crystal; space group; case; theory; remark; result; experiment
MgLaSn₂; P4/mmm, tetragonal; -; optPBE-vdW; without LO-TO splitting; highest zone-center phonon 176 cm⁻¹; -
CsRb2NbSe3Te; Cm; +3% uniaxial strain along [010], other dimensions held; DFT-HSE06; -; lowest optical phonon at the zone centre (negative if imaginary) 21.55 cm⁻¹; -
D022 NbAl3; I4/mmm; -2.4% biaxial strain in the (110) plane; DFT-HSE06; without LO-TO splitting; highest zone-center phonon 409 cm⁻¹; -
HfVSn; I4/mmm, tetragonal; -; DFT-PBEsol; -; bulk modulus 138 GPa; -
MgPd₃Ag₂; P3̄m1, trigonal; -; MS0; -; formation energy -0.3 eV per atom; -
RbCaSbI₆; P312, trigonal; -; RS-DDH; -; theoretical smallest direct gap 3.959 eV; -
MgCdZnSe3; P3m1; -; MACE-MPA-0 (machine-learned potential); -; volume 27 Å³ per atom; -
B₂NP; Pmc2₁, orthorhombic; -3.6% biaxial strain in the (100) plane, other dimensions held; DFT-r2SCAN; -; "energy relative to the unstrained cell 51.63 meV/atom; mean in-plane stress, positive in tension -28.05 GPa"; -
TiNi₂; Cmcm, orthorhombic; +2% uniaxial strain along [010], other dimensions held; DFT-PBEsol; -; "energy relative to the unstrained cell 3.865 meV/atom; uniaxial stress, positive in tension 5.089 GPa"; -
Cs₂RbGaF₆; C2/m, monoclinic; -; DFT-r2SCAN; -; "shear modulus (Hill average) 17.02 GPa; Young's modulus (Hill average) 44.60 GPa; highest zone-centre vibration of the computed cell 531.9 cm⁻¹; energy of mixing from Rb3GaF6 and Cs3GaF6 in the P-1 structure -28.50 meV/atom; Poisson's ratio (Hill average) 0.310; longitudinal speed of sound in a polycrystal 3.656 km/s"; -
HfZr3In2; P-3m1; -; DFT-PBEsol; -; volume 21 Å³ per atom; -
Ta₂O₅; C2/m, monoclinic; at 3 GPa; DFT (LDA); -; theoretical band gap 2.0 eV; Ta2O5 (phase not stated) at ambient pressure: band gap 4.0 eV (approximate)
V₂S₃; R3̄c, rhombohedral; at 2 GPa; DFT-HSE06; -; density of states within about 0.2 eV of the Fermi level 0.203 states/eV per atom; -
Cs2MoOBr5; I4mm; -; MACE-MPA-0 (machine-learned potential); -; volume 36 Å³ per atom; -
BaBi2O4; C2/m; at 3 GPa; MACE-MPA-0+D3(BJ) (machine-learned potential); -; lowest optical phonon at the zone centre (negative if imaginary) 43.35 cm⁻¹; -
Hf₂ZnCu; P4/mmm, tetragonal; -; WC; -; "density of states within about 0.2 eV of the Fermi level 1.027 states/eV per atom; mean Fermi velocity 2.332 10⁵ m/s"; -